According to HSE06, monoclinic ordered ZnS0.5Se0.5 (Cm) has a ΔHf of -0.91 eV atom⁻¹.
At the PET-MAD-S 1.6 (machine-learned potential) level, monoclinic strontium triarsenide (SrAs3) (C2/m) (remark: without LO-TO splitting) shows a highest phonon wavenumber at q = 0 (without LO–TO splitting) of 240 cm⁻¹.
According to r²SCAN, orthorhombic PbSi4C (Imm2) (remark: doubtful: the k-mesh, or the interpolation on it, may be too coarse) has a unit-cell edge length a of 3.469 angstrom, a lattice parameter c of 17.13 angstrom, a shortest center-to-vertex distance in the C coordination polyhedron of 1.963 angstrom and a largest C–ligand distance in the first coordination shell of 1.963 angstrom.
At the rVV10+U level, ErPtP (F-43m) shows a density of states within about 0.2 eV of the Fermi energy of 0.039 states/eV per atom, an electron spin polarization in an energy window around EF of -6.32 %, an arithmetic mean of the Voigt and Reuss shear moduli of 18.92 GPa, a polycrystalline Young's modulus (Hill) of 53.57 GPa, an elastic stiffness c11 of 135.8 GPa and an elastic stiffness c12 of 91.88 GPa.
At the TASK level, Ca2CO4 (Pnma) shows a calculated bandgap energy of 6.20 eV.
According to PBEsol, triclinic Mg2Zn3CdS2Se4 (P1) ((100) biaxial strain, ε = -1.5%) has a min. optical phonon freq. at Γ (imag. as negative) of 47.89 cm⁻¹.
According to PET-OMAD-S (machine-learned potential), orthorhombic WMoCuPt (Pmmm) has an arithmetic mean of the Voigt and Reuss shear moduli of 92.03 GPa, a polycrystalline Young's modulus (Hill) of 246.5 GPa, a ν_VRH of 0.339, a longitudinal acoustic velocity (polycrystalline average) of 4.914 km/s, a S-wave velocity of the polycrystalline material of 2.423 km/s and a Debye temperature ΘD from the average sound velocity of 334.0 K.
According to HSE06, cubic LuCu4In (F-43m) has a density of states within about 0.2 eV of the Fermi energy of 0.088 states/eV per atom.